First-principles data

Compound & Space group & Functional & Average nearest-neighbor distance at the 4-coordinate Te site [Å] \\
\hline
ZnTeCl & P2₁/m, monoclinic & r2SCAN+D3(BJ) & 2.800 \\